Calculated properties

| Formula | Space group | System | Theory | Remark | Result |
|---|---|---|---|---|---|
| Au3Sn3Si | Cm | - | WC | - | DOS near E$_F$ (about ±0.2 eV) 0.358 states/eV per atom |
| Zr$_4$PtZn | C2/m, No. 12 | (001) biaxial strain, ε$_∥$ = +2%, ε$_⊥$ = 0 | PW91 | - | DOS near E$_F$ (about ±0.2 eV) 0.751 states/eV per atom; elastic strain energy 14.01 meV atom⁻¹; mean in-plane stress σ$_∥$ (positive = tensile) 5.178 GPa |
| D023 HfAl3 | I4/mmm | +2.25% biaxial strain in the (100) plane, other dimensions held | vdW-DF-cx | - | DOS near E$_F$ (about ±0.2 eV) 0.288 states/eV per atom |
| cubic perovskite SrNbO$_3$ | - | - | PW91 | - | DOS near E$_F$ (about ±0.2 eV) 0.250 states/eV per atom |
| NbTiN2 | P4/mmm | +1% biaxial strain in the (100) plane | rev-vdW-DF2 | - | DOS near E$_F$ (about ±0.2 eV) 0.471 states/eV per atom; mean carrier speed at the Fermi energy 7.653 10⁵ m/s; elastic strain energy 3.426 meV atom⁻¹; mean in-plane stress σ$_∥$ (positive = tensile) 5.664 GPa |
| Ti$_4$VCN$_4$ | R3m, No. 160 | (0001) biaxial strain, ε$_∥$ = +1.5%, ε$_⊥$ = 0 | GGA-PBE | - | DOS near E$_F$ (about ±0.2 eV) 0.492 states/eV per atom; elastic strain energy 8.416 meV atom⁻¹; mean in-plane stress σ$_∥$ (positive = tensile) 9.345 GPa |
| Sn2Ge5Si | P3m1 | - | GGA-PBEsol | - | DOS near E$_F$ (about ±0.2 eV) 0.124 states/eV per atom |
| manganese telluride | P6$_3$/mmc, No. 194 | sheared by +4.5% between the [11$\bar{2}$0] and [0001] axes | GGA-PBE | doubtful | DOS near E$_F$ (about ±0.2 eV) 0.211 states/eV per atom |
| LiZn3B | P6/mmm | - | PW91 | doubtful | DOS near E$_F$ (about ±0.2 eV) 0.244 states/eV per atom |
| Zn2PbP2 | P-4m2 | - | GGA-PBE | - | DOS near E$_F$ (about ±0.2 eV) 0.468 states/eV per atom |
| NbMoPt6 | P-6m2 | -1% uniaxial strain along [0001] | optB88-vdW | - | DOS near E$_F$ (about ±0.2 eV) 0.622 states/eV per atom; elastic strain energy 1.652 meV atom⁻¹; σ (uniaxial, tension positive) -3.172 GPa |
| AuS$_2$ | Fmmm, No. 69 | - | r2SCAN+rVV10 | - | DOS near E$_F$ (about ±0.2 eV) 0.940 states/eV per atom; mean carrier speed at the Fermi energy 3.210 10⁵ m/s |